PBE run on K4ZnP2 [R-3m], under biaxial strain of +0.5% in the (0001) plane finished: calculated band gap = 0.95 eV
LDA run on KLiTe [P4/nmm] (remark: doubtful) finished: m_h* (harmonic average over directions) = 0.582 mₑ